Crystal & Symmetry & Functional & Result \\
\hline
TaNi2Ir & P4/mmm & r2SCAN meta-GGA & formation energy from the elements -0.47 eV atom⁻¹ \\
tetragonal Pd$_8$Te & I4/mmm, tetragonal & r2SCAN meta-GGA & Pd–Pd nearest-neighbor distance 2.76 angstrom; closest Pd–Te contact distance 2.78 angstrom \\
RbCO2N5 & Cc & r2SCAN meta-GGA & theoretical E$_g$ (direct) 3.25 eV \\
monoclinic Ca$_2$LaScSe$_4$ & P2/m, monoclinic & HSE06 hybrid DFT & theoretical E$_{gap}$ 0.00 eV \\
triclinic MnRhTiTe$_4$ & P1, triclinic & HSE06 hybrid DFT & theoretical E$_{gap}$ 0.00 eV \\
orthorhombic ScZrAu$_6$ & Pmm2, orthorhombic & r2SCAN meta-GGA & plasma frequency 4.11 eV; Fermi-surface rms average of v$_F$ 5.50 ×10⁵ m/s; λ × ρ$_0$ 17.3 ×10⁻¹⁶ Ω m²; minimum unscreened plasma frequency 3.73 eV; largest principal plasma frequency 4.77 eV; figure of merit ρλ along the optimal transport axis 13.3 ×10⁻¹⁶ Ω m² \\
rhombohedral Ba$_2$LaRh & R3m, rhombohedral & r2SCAN meta-GGA & closest La–Rh contact distance 2.81 angstrom; closest Ba–Rh contact distance 3.18 angstrom; Ba–Ba nearest-neighbor distance 4.33 angstrom \\
Ni3Pt2 & R-3m & r2SCAN meta-GGA & d ln M/d ln V 0.81; modulus of hydrostatic compression 220 GPa \\
Sc3Cu2Zn4 & C2/m & r2SCAN meta-GGA & product of resistivity and electron mean free path along the least favourable axis 22.2 ×10⁻¹⁶ Ω m² \\
rhombohedral KBi$_2$SbO$_6$ & R3, rhombohedral & r2SCAN shifted to the HSE06 gap & zero-frequency electronic refractive index 2.19; clamped-ion dielectric permittivity ε(∞) 4.78; refractive index at 589 nm 2.28; zero-frequency electronic birefringence Δn(0) 0.058; birefringence at 589 nm 0.069; Abbe number V$_d$ 17 \\
BaEr2NiO5 & Immm & r2SCAN+U & Ba 5p orbital occupancy per atom 5.9; barycentre of the filled part of the Ba 5p band referenced to the valence band edge E$_v$ -11.85 eV; Er 5d orbital occupancy per atom 1.3; barycentre of the filled part of the Er 5d band referenced to the valence band edge E$_v$ -3.20 eV; Ni 3d orbital occupancy per atom 8.2; barycentre of the filled part of the Ni 3d band referenced to the valence band edge E$_v$ -2.94 eV \\
tetragonal Mg$_3$UN$_4$ & I4/mmm, tetragonal & r2SCAN meta-GGA & electron effective mass along c 40 m0 \\